Calculated properties

Task: estimate the HSE06 result for ordered MoSe₀.₅Te₁.₅ [C2/m].
Answer: CBM effective mass 0.53 mₑ

Q: What does r2SCAN give for Ti₂Pd₅Cu [I4/mmm]?
A: The DOS near EF (about ±0.4 eV) is 0.769 states/eV per atom, the spin polarization near EF is 54.58 % and the highest spin moment of any atom is 0.501 μ_B.